Computed values

ZrScGe4 (F-43m)
functional: r2SCAN+SOC
density of states within about 0.2 eV of the Fermi energy: 0.813 states/eV per atom

Ta2WMo (Fm-3m)
functional: DFT (PBEsol)
remark: without LO-TO splitting
ω_max(Γ): 222 cm⁻¹

ScCuSe2 (Pmm2), at 0.5 GPa
functional: DFT (LDA)
min. optical phonon freq. at Γ (imag. as negative): 118.9 cm⁻¹

Al5Pt (P-3m1)
functional: DFT (r2SCAN)
ρ × λ parallel to the c axis: 8.151 10⁻¹⁶ Ω m²

Ag2SrBaGe6 (Amm2)
functional: hybrid DFT (HSE06)
mean atomic volume: 22.6 Å³ per atom

YN (P63/mmc)
functional: r2SCAN0
calculated electronic band gap: 2.68 eV
measured: YN (Fm-3m): band gap 1.5 eV

Li3LuBr6 (R3)
functional: hybrid DFT (HSE06)
calculated direct gap Eg,dir: 5.978 eV

CdCN2 (R-3m), +3% biaxial strain in the (11-20) plane
functional: hybrid DFT (HSE06)
calculated direct gap Eg,dir: 3.517 eV

AlPd2La (Pmmn)
functional: PET-OMat-S (machine-learned potential)
isotropic shear modulus μ (Hill approximation): 21.38 GPa
VRH Young's modulus: 58.62 GPa
ν (Hill average): 0.371
longitudinal sound speed in the polycrystalline material: 3.758 km s⁻¹
isotropic aggregate VS: 1.702 km s⁻¹
elastic-constant Debye temperature TD: 206.1 K

AlIn2ScN4 (Amm2), at 8 GPa
functional: hybrid DFT (HSE06)
calculated electronic band gap: 2.55 eV

ReW2TaP4 (C2)
functional: MS-B86bl
density of states within about 0.2 eV of the Fermi energy: 0.413 states/eV per atom

Pt3SnZrSe10 (P3m1), at 1.5 GPa
functional: r2SCAN+rVV10
density of states within about 0.4 eV of the Fermi energy: 0.158 states/eV per atom

Co2LaB2 (I4/mmm), -2% biaxial strain in the (001) plane
functional: DFT (PBEsol)
ρ × λ parallel to the c axis: 10.34 10⁻¹⁶ Ω m²
strain energy per atom: 10.77 meV atom⁻¹
mean in-plane normal stress in the tension-positive convention: -6.636 GPa

alpha-BeO, -0.75% uniaxial strain along [0001]
functional: PET-OMAD-S (machine-learned potential)
orientation-averaged phonon thermal conductivity at 300 K: 337.6 W m-1 K-1
lattice thermal conductivity perpendicular to the c axis at 300 K: 336.2 W m-1 K-1
c-axis component of the lattice thermal conductivity tensor at 300 K: 340.2 W m-1 K-1
directionally averaged lattice thermal conductivity at 300 K without isotope scattering: 344.2 W m-1 K-1
measured: unstrained BeO (P63mc): thermal conductivity 2.2 W/(cm K) (ceramic, 99.5% BeO), thermal conductivity 2.1 W/(cm K) (density 2.8 g/cm3); unstrained BeO (bromellite, P63mc): thermal conductivity 370 W/(m K) (in the basal plane)

Al5P3AsSb (R3m)
functional: PET-OMat-S (machine-learned potential)
remark: without LO-TO splitting
ω_max(Γ): 437 cm⁻¹

NaBrF2 (P63/mmc), -1% uniaxial strain along [0001]
functional: DFT (r2SCAN)
total (electronic + ionic) dielectric constant: 6.2